Relaxed structures from a DFT study of a Ge dangling bond (backed by three Ge) near the interface of Al2O3 on Ge(001)

They can include metastable forms and reference structures, such as a clean host or a free molecule. Learned potentials proposed many of the starting structures, and made any amorphous part.

A reaction's end (Al52Ge96H6NO90, net moment 1 μB), relaxed in r2SCAN:
245
Lattice="11.3521 0 0 0 11.3521 0 0.9681 0.4424 29.8057" pbc="T T T"
O 8.526 8.762 0.075
Ge 5.027 10.605 0.403
Ge 2.067 1.973 0.509
Ge 4.402 4.247 0.478
Ge 7.478 1.446 0.676
Ge 10.593 4.909 0.724
Ge 1.078 6.564 0.815
Ge 7.463 7.465 0.841
Ge 9.879 9.727 0.879
Ge 3.358 0.345 1.874
Ge 5.979 2.961 1.909
Ge 0.295 3.054 1.889
Ge 3.082 5.763 1.949
Ge 5.828 8.831 1.959
Ge 8.852 5.88 2.099
Ge 0.243 8.498 2.073
Ge 8.774 0.093 2.179
Ge 1.758 10.161 3.206
Ge 4.466 7.292 3.318
Ge 10.284 1.591 3.37
Ge 1.753 4.33 3.446
Ge 7.337 4.444 3.358
Ge 4.632 1.628 3.485
Ge 7.328 10.035 3.526
Ge 10.186 7.263 3.618
Ge 3.077 8.719 4.739
Ge 0.362 0.174 4.757
Ge 8.796 3.009 4.758
Ge 5.932 5.893 4.763
Ge 5.98 0.17 4.889
Ge 3.159 2.98 4.888
Ge 0.316 5.78 4.855
Ge 8.768 8.688 4.959
Ge 7.413 1.609 6.248
Ge 10.207 4.4 6.233
Ge 4.554 4.471 6.235
Ge 1.695 7.288 6.214
Ge 4.51 10.099 6.216
Ge 10.251 10.153 6.233
Ge 1.729 1.561 6.271
Ge 7.338 7.244 6.289
Ge 0.275 3 7.648
Ge 5.969 3.031 7.639
Ge 3.118 5.875 7.633
Ge 0.267 8.683 7.639
Ge 3.136 0.145 7.677
Ge 8.831 0.203 7.66
Ge 8.802 5.828 7.657
Ge 5.929 8.712 7.651
Ge 4.517 7.3 9.048
Ge 4.556 1.599 9.076
Ge 10.226 1.611 9.09
Ge 1.695 4.449 9.06
Ge 7.393 4.419 9.069
Ge 10.204 7.268 9.089
Ge 1.686 10.093 9.054
Ge 7.383 10.127 9.062
Ge 5.972 5.892 10.398
Ge 5.998 0.207 10.506
Ge 11.651 0.182 10.455
Ge 3.07 2.98 10.47
Ge 8.805 3.019 10.505
Ge 11.637 5.854 10.517
Ge 3.078 8.68 10.468
Ge 8.767 8.688 10.494
Ge 4.526 4.489 11.744
Ge 4.497 10.119 11.828
Ge 10.216 10.158 11.848
Ge 10.235 4.401 11.942
Ge 7.33 7.254 11.909
Ge 1.646 1.573 11.958
Ge 7.427 1.619 11.97
Ge 1.68 7.314 11.957
Ge 5.954 3.188 13.194
Ge 3.149 5.818 13.247
Ge 5.824 8.672 13.25
Ge 8.795 5.836 13.297
Ge 11.606 8.815 13.333
Ge 3.089 11.464 13.309
Ge 8.937 0.206 13.38
Ge 11.516 2.889 13.444
Ge 4.575 1.663 14.491
Ge 7.327 10.097 14.511
Ge 1.749 4.358 14.627
Ge 10.155 7.365 14.665
Ge 7.463 4.364 14.772
Ge 4.452 7.238 14.762
Ge 1.653 10.181 14.901
Ge 10.116 1.633 15.169
Ge 6.392 0.642 15.665
Ge 11.667 5.885 15.82
Ge 6.253 6.088 15.974
Ge 8.512 8.633 16.015
Ge 3.084 2.842 16.067
Ge 2.696 8.324 16.159
Ge 7.96 2.486 16.385
Ge 0.577 0.416 16.577
O 7.447 7.28 16.678
H 4.353 11.129 16.815
O 1.388 7.043 16.851
H 10.94 5.165 16.969
O 1.798 1.891 17.092
N 5.305 11.331 17.101
O 6.38 3.075 17.413
O 9.006 9.581 17.379
H 5.763 10.431 17.374
O 3.442 9.063 17.541
O 3.608 3.53 17.637
O 5.798 5.84 17.72
H 5.364 0.626 17.99
O 8.711 2.274 18.098
O 11.778 10.921 18.087
O 6.292 9.118 18.166
Al 5.266 4.219 18.396
Al 6.592 7.36 18.535
Al 1.857 3.111 18.574
Al 0.984 6.706 18.607
O 1.694 5.045 18.823
Al 4.633 9.037 18.774
Al 7.076 2.384 19.008
O 11.425 3.007 18.999
Al 8.48 9.36 19.038
O 5.827 1.185 19.235
O 10.742 6.152 19.343
O 1.313 8.239 19.284
O 8.141 7.602 19.378
Al 11.775 9.726 19.403
Al 9.878 2.172 19.556
O 5.057 7.594 19.65
O 6.613 3.917 19.745
O 4.379 4.74 19.837
O 10.128 9.111 19.83
Al 11.208 4.526 20.048
O 4.428 10.347 19.954
O 7.724 10.59 20.065
O 2.513 2.966 20.23
Al 2.722 4.884 20.35
Al 9.807 7.382 20.345
Al 6.035 11.177 20.257
O 8.091 1.842 20.393
O 10.257 0.65 20.571
O 9.776 3.685 20.698
O 1.369 10.665 20.724
O 2.976 6.512 21.137
Al 3.094 10.442 21.147
Al 5.634 4.387 21.154
O 1.065 4.925 21.294
Al 4.533 7.438 21.348
Al 8.536 11.632 21.392
Al 8.426 3.074 21.645
Al 11.616 0.412 21.672
O 11.165 7.335 21.73
O 5.664 6.071 21.752
O 8.779 6.938 21.812
Al 2.733 2.356 21.886
Al 1.399 6.576 21.941
O 3.463 0.622 22.044
O 3.512 8.95 22.039
O 6.28 11.484 22.003
O 4.587 3.251 22.075
O 6.253 8.473 22.131
O 0.973 1.868 22.331
Al 7.084 6.939 22.302
O 7.283 4.179 22.356
O 8.835 1.628 22.611
O 8.506 10.296 22.702
Al 4.926 0.573 23.087
Al 10.034 7.07 23.07
Al 6.773 9.815 23.154
O 11.276 10.862 23.173
O 2.589 3.225 23.502
O 1.712 6.696 23.603
Al 4.31 3.43 23.827
Al 3.854 9.038 23.794
O 5.122 10.344 23.881
O 7.427 6.413 23.967
Al 9.77 10.219 24.004
Al 0.908 2.672 24.066
Al 7.126 4.555 24.115
O 10.388 5.753 24.238
O 10.007 8.422 24.191
O 4.846 1.801 24.334
Al 8.876 1.806 24.327
O 10.304 2.871 24.445
O 4.456 7.555 24.367
O 5.32 4.745 24.534
O 7.383 2.738 24.591
Al 1.052 10.895 24.581
Al 12.135 5.902 24.739
O 2.593 10.001 24.653
O 7.151 9.085 24.861
O 9.03 11.534 25.022
O 1.329 1.215 25.067
O 0.89 4.217 25.187
Al 9.94 4.379 25.406
Al 4.917 6.315 25.446
Al 7.668 7.434 25.396
O 11.215 10.045 25.595
O 8.164 4.694 25.691
Al 10.732 8.233 25.962
Al 5.188 1.447 26.081
O 12.024 6.956 26.154
O 6.59 11.706 26.203
Al 6.437 9.948 26.299
Al 7.313 3.224 26.352
O 9.065 7.615 26.435
Al 3.249 10.131 26.384
O 3.734 0.558 26.473
O 6.353 6.859 26.476
O 2.779 3.081 26.66
O 3.777 5.863 26.716
Al 2.139 1.426 26.785
O 5.668 2.958 26.838
Al 8.403 11.654 26.765
O 8.531 2.127 26.912
Al 0.924 3.823 26.967
O 2.765 8.486 26.959
O 4.886 9.572 26.954
O 10.464 4.043 27.057
O 1.701 10.953 27.233
Al 2.153 6.816 27.278
O 7.93 9.936 27.346
O 11.947 2.152 27.497
Al 11.276 10.556 27.459
Al 3.476 4.336 27.617
O 9.994 11.726 27.601
O 10.736 8.886 27.674
Al 10.154 2.263 27.779
O 1.786 5.072 27.871
Al 9.005 8.649 27.976
Al 6.415 6.811 28.287
Al 3.894 8.593 28.435
O 6.255 5.173 28.866
O 8.016 7.443 28.914
H 5.545 10.562 28.858
O 2.627 1.356 28.974
O 2.565 7.313 28.973
Al 2.149 11.034 29.007
O 5.267 7.78 29.07
H 10.975 5.102 29.154
O 11.785 10.794 29.312
O 9.618 2.614 29.431
O 3.97 3.779 29.353
O 3.314 9.909 29.445
O 7.331 0.772 29.633

A reaction's end (Al52Ge96H6NO90, net moment 1 μB), relaxed in r2SCAN:
245
Lattice="11.3521 0 0 0 11.3521 0 0.9681 0.4424 29.8057" pbc="T T T"
O 8.542 8.756 0.088
Ge 5.039 10.587 0.409
Ge 2.079 1.962 0.517
Ge 4.414 4.237 0.486
Ge 7.496 1.434 0.683
Ge 10.613 4.892 0.722
Ge 1.094 6.551 0.813
Ge 7.482 7.453 0.838
Ge 9.898 9.718 0.877
Ge 3.378 0.331 1.884
Ge 5.996 2.946 1.915
Ge 0.318 3.047 1.904
Ge 3.099 5.754 1.953
Ge 5.852 8.815 1.962
Ge 8.873 5.865 2.098
Ge 0.263 8.485 2.07
Ge 8.793 0.078 2.185
Ge 1.781 10.14 3.207
Ge 4.497 7.274 3.318
Ge 10.307 1.571 3.374
Ge 7.363 4.423 3.361
Ge 4.656 1.608 3.493
Ge 1.779 4.318 3.455
Ge 7.352 10.013 3.532
Ge 10.21 7.243 3.616
Ge 3.118 8.706 4.742
Ge 0.391 0.157 4.762
Ge 8.828 2.994 4.769
Ge 5.962 5.874 4.767
Ge 6.002 0.144 4.898
Ge 3.184 2.961 4.896
Ge 0.338 5.761 4.861
Ge 8.795 8.664 4.963
Ge 7.444 1.578 6.247
Ge 4.587 4.448 6.236
Ge 10.239 4.376 6.248
Ge 1.742 7.263 6.201
Ge 4.535 10.08 6.239
Ge 10.285 10.124 6.231
Ge 1.756 1.541 6.28
Ge 7.372 7.216 6.296
Ge 6.008 3.007 7.635
Ge 3.151 5.851 7.639
Ge 0.339 8.671 7.623
Ge 3.16 0.134 7.7
Ge 8.869 0.177 7.662
Ge 0.306 2.974 7.667
Ge 8.835 5.801 7.673
Ge 5.959 8.675 7.659
Ge 10.3 7.237 9.049
Ge 4.591 1.595 9.085
Ge 10.257 1.577 9.105
Ge 1.734 4.42 9.073
Ge 7.428 4.374 9.078
Ge 4.549 7.263 9.061
Ge 1.718 10.077 9.083
Ge 7.418 10.093 9.054
Ge 5.988 5.828 10.407
Ge 8.891 8.673 10.424
Ge 6.034 0.19 10.495
Ge 11.672 0.158 10.499
Ge 3.121 2.98 10.511
Ge 8.836 2.974 10.523
Ge 11.693 5.831 10.535
Ge 3.127 8.66 10.48
Ge 4.547 4.482 11.844
Ge 7.492 7.183 11.753
Ge 4.56 10.097 11.827
Ge 10.291 4.348 11.938
Ge 10.219 10.136 11.894
Ge 1.704 1.539 11.98
Ge 7.443 1.579 11.988
Ge 1.718 7.32 11.974
Ge 6.114 8.676 13.039
Ge 5.947 3.087 13.256
Ge 8.817 5.759 13.27
Ge 3.189 5.897 13.348
Ge 11.625 8.785 13.354
Ge 3.139 11.419 13.357
Ge 8.919 11.531 13.443
Ge 11.601 2.895 13.471
Ge 4.622 1.554 14.619
Ge 4.823 7.322 14.565
Ge 10.16 7.291 14.619
Ge 7.354 10.039 14.614
Ge 1.778 4.403 14.711
Ge 7.477 4.266 14.774
Ge 1.686 10.134 14.921
Ge 10.128 1.611 15.159
H 4.461 8.627 15.325
Ge 11.528 5.786 15.889
Ge 6.204 0.331 15.987
Ge 6.373 6.056 15.986
Ge 8.602 8.553 16.041
Ge 3.091 2.827 16.094
Ge 2.527 8.097 16.256
Ge 7.829 2.35 16.447
Ge 0.591 0.409 16.596
O 7.603 7.164 16.702
H 10.717 4.958 16.897
H 3.995 11.244 16.865
O 1.015 7.023 16.971
O 1.77 1.91 17.102
N 4.91 11.111 17.292
O 6.354 3.096 17.398
O 9.183 9.465 17.387
O 3.59 3.546 17.648
O 3.415 8.76 17.572
O 5.78 5.863 17.686
H 5.027 0.501 18.034
O 8.675 2.278 18.1
O 6.572 9.131 18.106
O 11.771 10.945 18.106
Al 5.237 4.251 18.385
Al 4.818 9.347 18.459
Al 1.813 3.143 18.591
Al 6.58 7.369 18.576
Al 0.87 6.713 18.716
O 1.641 5.058 18.835
Al 7.041 2.416 19.036
O 11.388 3.02 19.028
Al 8.354 9.351 18.976
O 5.787 1.254 19.263
O 1.222 8.253 19.348
O 10.664 6.135 19.424
O 8.121 7.567 19.432
Al 11.692 9.739 19.433
O 5.082 7.806 19.518
Al 9.845 2.188 19.582
O 6.589 3.97 19.721
O 4.354 4.797 19.812
O 10.043 9.15 19.864
O 4.461 10.392 19.917
Al 11.177 4.53 20.108
O 7.701 10.633 20.058
O 2.496 2.999 20.229
Al 2.701 4.922 20.342
Al 6.024 11.251 20.273
O 8.076 1.877 20.402
Al 9.744 7.423 20.375
O 10.243 0.668 20.579
O 1.358 10.695 20.712
O 9.76 3.686 20.751
Al 5.613 4.453 21.132
O 2.955 6.576 21.071
Al 3.106 10.466 21.076
Al 4.514 7.532 21.169
O 1.066 4.963 21.317
Al 8.532 11.636 21.384
O 5.653 6.164 21.648
Al 11.614 0.43 21.668
Al 8.394 3.09 21.674
O 11.157 7.375 21.755
Al 2.722 2.382 21.878
Al 1.403 6.634 21.933
O 8.76 6.968 21.864
O 3.459 0.649 22.018
O 3.518 8.987 21.998
O 6.278 11.523 22.028
O 4.557 3.327 22.058
O 6.255 8.541 22.134
O 0.96 1.891 22.328
Al 7.051 6.999 22.3
O 7.24 4.208 22.355
O 8.814 1.639 22.618
O 8.505 10.323 22.711
Al 4.903 0.59 23.084
Al 10.034 7.097 23.085
Al 6.769 9.866 23.157
O 11.27 10.88 23.172
O 2.578 3.234 23.505
O 1.733 6.707 23.598
Al 4.297 3.463 23.812
Al 3.859 9.051 23.753
O 5.109 10.373 23.894
O 7.367 6.44 23.973
Al 9.765 10.242 24.004
Al 0.899 2.685 24.059
Al 7.108 4.585 24.117
O 10.002 8.448 24.208
O 4.841 1.835 24.318
Al 8.87 1.823 24.328
O 10.389 5.779 24.252
O 4.448 7.604 24.417
O 10.297 2.889 24.451
O 5.303 4.769 24.536
O 7.38 2.762 24.598
O 2.591 10.002 24.639
Al 1.054 10.901 24.567
Al 12.144 5.918 24.73
O 7.145 9.117 24.872
O 9.031 11.555 25.033
O 1.322 1.223 25.059
O 0.888 4.232 25.189
Al 9.94 4.4 25.411
Al 7.652 7.46 25.395
Al 4.916 6.34 25.451
O 11.224 10.062 25.6
O 8.161 4.717 25.692
Al 10.732 8.246 25.96
Al 5.181 1.472 26.064
O 12.032 6.968 26.155
O 6.584 11.731 26.209
Al 6.429 9.972 26.304
Al 7.31 3.246 26.355
O 9.056 7.63 26.434
Al 3.256 10.131 26.361
O 3.733 0.567 26.451
O 6.351 6.879 26.492
O 2.781 3.083 26.659
O 3.786 5.87 26.729
Al 2.136 1.429 26.759
O 5.658 2.983 26.838
Al 8.399 11.674 26.771
O 8.52 2.147 26.937
Al 0.93 3.831 26.965
O 2.771 8.498 26.971
O 4.887 9.597 26.988
O 10.467 4.052 27.063
O 1.709 10.961 27.233
Al 2.164 6.822 27.276
O 7.923 9.957 27.358
Al 11.277 10.57 27.448
O 11.952 2.158 27.496
Al 3.49 4.333 27.612
O 9.994 11.74 27.605
O 10.729 8.902 27.674
Al 10.158 2.274 27.779
O 1.798 5.073 27.877
Al 8.998 8.661 27.964
Al 6.413 6.822 28.295
Al 3.901 8.611 28.441
O 6.265 5.182 28.882
O 8.021 7.451 28.916
H 5.553 10.551 28.863
O 2.635 1.354 28.988
O 2.572 7.318 28.977
Al 2.156 11.033 28.999
O 5.267 7.787 29.09
H 10.991 5.069 29.157
O 11.791 10.798 29.312
O 9.636 2.611 29.446
O 3.979 3.768 29.368
O 3.312 9.911 29.472
O 7.341 0.76 29.652

A reaction's end (Al52Ge96H6NO90, net moment 1 μB), relaxed in r2SCAN:
245
Lattice="11.3521 0 0 0 11.3521 0 0.9681 0.4424 29.8057" pbc="T T T"
O 8.534 8.745 0.086
Ge 5.027 10.574 0.423
Ge 2.068 1.961 0.527
Ge 4.404 4.231 0.49
Ge 7.486 1.425 0.69
Ge 10.6 4.878 0.733
Ge 1.081 6.54 0.816
Ge 7.47 7.444 0.833
Ge 9.887 9.709 0.88
Ge 3.363 0.318 1.894
Ge 5.981 2.932 1.923
Ge 0.303 3.034 1.919
Ge 3.083 5.738 1.96
Ge 5.838 8.797 1.975
Ge 8.855 5.852 2.103
Ge 0.247 8.47 2.078
Ge 8.78 0.064 2.191
Ge 1.765 10.119 3.222
Ge 4.476 7.252 3.333
Ge 10.293 1.552 3.388
Ge 7.348 4.407 3.372
Ge 4.644 1.59 3.506
Ge 1.767 4.302 3.466
Ge 7.342 9.998 3.539
Ge 10.195 7.226 3.626
Ge 0.371 0.131 4.778
Ge 8.81 2.971 4.783
Ge 5.941 5.85 4.782
Ge 3.093 8.676 4.764
Ge 5.991 0.122 4.912
Ge 3.168 2.939 4.907
Ge 0.322 5.739 4.872
Ge 8.776 8.643 4.974
Ge 1.706 7.235 6.238
Ge 4.53 10.038 6.244
Ge 1.743 1.511 6.288
Ge 7.429 1.557 6.273
Ge 4.567 4.421 6.256
Ge 10.227 4.35 6.259
Ge 7.35 7.195 6.306
Ge 10.26 10.1 6.252
Ge 8.85 0.148 7.693
Ge 0.29 2.939 7.677
Ge 5.984 2.98 7.664
Ge 3.134 5.823 7.665
Ge 8.812 5.774 7.671
Ge 0.281 8.635 7.664
Ge 5.945 8.644 7.689
Ge 3.149 11.436 7.688
Ge 4.573 1.524 9.085
Ge 10.252 1.545 9.131
Ge 1.715 4.379 9.089
Ge 7.416 4.363 9.089
Ge 4.535 7.227 9.097
Ge 10.211 7.21 9.101
Ge 1.707 10.037 9.077
Ge 7.398 10.067 9.094
Ge 5.985 5.798 10.449
Ge 3.102 2.895 10.493
Ge 8.813 2.952 10.526
Ge 11.647 5.798 10.526
Ge 3.1 8.63 10.495
Ge 8.797 8.636 10.527
Ge 6.014 11.505 10.541
Ge 11.685 11.462 10.503
Ge 4.581 4.331 11.797
Ge 10.254 4.331 11.942
Ge 7.344 7.198 11.923
Ge 4.51 10.07 11.868
Ge 10.249 10.084 11.903
Ge 1.706 1.485 12.006
Ge 7.448 1.557 12.01
Ge 1.698 7.248 11.957
Ge 3.167 5.712 13.182
Ge 5.967 3.026 13.332
Ge 8.813 5.776 13.29
Ge 5.855 8.636 13.278
Ge 11.563 2.834 13.434
Ge 11.643 8.733 13.381
Ge 3.168 11.415 13.426
Ge 8.949 11.509 13.408
Ge 1.799 4.29 14.608
Ge 7.339 10.073 14.57
Ge 4.424 7.148 14.667
Ge 10.165 7.271 14.672
Ge 4.711 1.463 14.775
Ge 7.444 4.383 14.79
Ge 1.659 10.13 14.968
Ge 10.109 1.64 15.133
Ge 11.677 5.78 15.801
Ge 6.214 6.101 16
Ge 8.553 8.589 16.002
Ge 6.559 0.469 16.076
Ge 3.123 2.805 16.092
Ge 2.725 8.186 16.119
Ge 7.948 2.546 16.383
Ge 0.548 0.463 16.558
O 7.38 7.335 16.651
H 3.939 11.014 16.653
O 1.362 6.989 16.773
H 10.963 5.036 16.941
O 1.76 1.938 17.075
O 9.108 9.532 17.341
O 6.373 3.156 17.375
O 3.703 8.309 17.509
O 3.593 3.549 17.646
O 5.794 5.872 17.739
N 3.95 10.983 17.666
H 4.512 0.422 18.035
H 2.986 11.108 17.971
O 8.714 2.362 18.059
O 11.805 11.029 18.099
O 6.449 9.284 18.193
Al 5.25 4.258 18.399
Al 6.539 7.457 18.543
Al 1.829 3.173 18.566
Al 0.99 6.769 18.567
Al 4.687 9.292 18.578
O 1.682 5.096 18.789
O 5.865 1.087 19.039
Al 7.035 2.365 18.951
O 11.403 3.071 18.99
Al 8.36 9.4 18.956
O 1.277 8.352 19.135
O 10.745 6.222 19.315
O 8.124 7.618 19.346
Al 11.704 9.791 19.387
Al 9.859 2.232 19.543
O 5.1 7.801 19.605
O 6.541 3.866 19.751
O 4.357 4.813 19.824
O 10.073 9.173 19.805
Al 11.176 4.595 20.032
O 4.454 10.356 20.048
O 7.759 10.63 20.085
O 2.496 3.018 20.216
Al 6.058 11.187 20.202
O 8.085 1.874 20.337
Al 2.697 4.95 20.317
Al 9.764 7.452 20.301
O 10.262 0.712 20.56
O 9.734 3.755 20.671
O 1.361 10.699 20.713
O 2.935 6.606 21.05
Al 5.596 4.445 21.145
Al 4.511 7.533 21.238
Al 3.091 10.471 21.166
O 1.05 4.98 21.27
Al 8.534 0.323 21.372
Al 8.366 3.127 21.588
Al 11.617 0.456 21.659
O 5.634 6.151 21.696
O 11.159 7.395 21.708
O 8.763 6.986 21.795
Al 2.713 2.412 21.88
Al 1.39 6.632 21.918
O 6.279 11.563 21.964
O 3.434 0.673 22.052
O 4.546 3.312 22.067
O 6.254 8.538 22.143
O 3.479 8.972 22.059
O 0.956 1.917 22.325
O 7.234 4.223 22.337
Al 7.06 6.996 22.282
O 8.804 1.698 22.571
O 8.503 10.361 22.712
Al 10.026 7.115 23.043
Al 4.927 0.627 23.051
Al 6.775 9.875 23.147
O 11.276 10.905 23.165
O 2.566 3.267 23.51
O 1.727 6.698 23.579
Al 4.288 3.472 23.823
Al 3.87 9.076 23.79
O 5.124 10.403 23.863
O 7.401 6.449 23.95
Al 9.771 10.263 23.997
Al 0.89 2.703 24.059
Al 7.112 4.594 24.102
O 10.382 5.796 24.221
O 10.004 8.462 24.178
O 4.839 1.844 24.317
Al 8.866 1.847 24.285
O 10.296 2.901 24.438
O 4.452 7.619 24.436
O 5.305 4.782 24.531
O 7.378 2.773 24.585
Al 1.055 10.923 24.568
Al 12.13 5.933 24.718
O 2.595 10.028 24.658
O 7.14 9.124 24.865
O 9.03 11.588 25.013
O 1.317 1.244 25.063
O 0.863 4.251 25.193
Al 9.941 4.413 25.397
Al 7.649 7.465 25.382
Al 4.91 6.342 25.458
O 11.213 10.077 25.586
O 8.161 4.726 25.678
Al 10.724 8.26 25.942
Al 5.177 1.48 26.061
O 12.026 6.986 26.139
O 6.58 11.738 26.198
Al 7.306 3.255 26.343
Al 6.428 9.98 26.3
O 9.054 7.642 26.417
Al 3.247 10.153 26.381
O 3.726 0.587 26.468
O 6.354 6.875 26.485
O 2.764 3.104 26.662
O 3.777 5.882 26.736
Al 2.125 1.448 26.768
O 5.655 2.993 26.827
Al 8.395 11.691 26.752
O 8.502 2.159 26.95
Al 0.911 3.847 26.968
O 2.758 8.514 26.979
O 4.881 9.606 26.978
O 10.449 4.062 27.059
O 1.694 10.976 27.235
Al 2.149 6.837 27.276
O 7.924 9.968 27.347
Al 11.266 10.579 27.445
O 11.94 2.176 27.503
Al 3.468 4.349 27.622
O 9.988 11.752 27.591
O 10.721 8.911 27.661
Al 10.142 2.285 27.781
O 1.777 5.093 27.877
Al 8.991 8.666 27.955
Al 6.405 6.821 28.29
Al 3.89 8.615 28.445
O 6.255 5.185 28.89
O 8.013 7.453 28.905
H 5.552 10.535 28.874
O 2.616 1.361 28.995
O 2.559 7.324 28.982
Al 2.139 11.04 29.004
O 5.259 7.79 29.08
H 10.979 5.048 29.168
O 11.775 10.795 29.315
O 3.962 3.772 29.373
O 9.627 2.604 29.454
O 3.303 9.922 29.468
O 7.329 0.746 29.669
